{"compound": "ordered Cd0.5Zn0.5Te", "space_group": "#160", "system": "-2% equibiaxial strain in (0001)", "method": "PET-OMat-S (machine-learned potential)", "remark": "without LO-TO splitting", "highest Γ-point phonon frequency [1/cm]": 168}
{"compound": "BaPdSe2O6", "space_group": "#15", "method": "LMBJ", "remark": "doubtful", "electron effective mass m* [m_e]": 3.00}